Sn on Ga's site at the threading screw (c-type) dislocation in GaN (space group P63mc) (Burgers vector [0001], line along [0001], lowest core structure found, one defect per 10.4 Å of line) was studied in HSE06 on r2SCAN geometries (remark: not checked against measurements), where its most stable charge state (at the core, Fermi level at mid-gap) equals 1 e, its most stable charge state (in the bulk, Fermi level at mid-gap) equals 1 e and its transition level above the bulk valence band (+1/-1, at the core) equals 2.49 eV.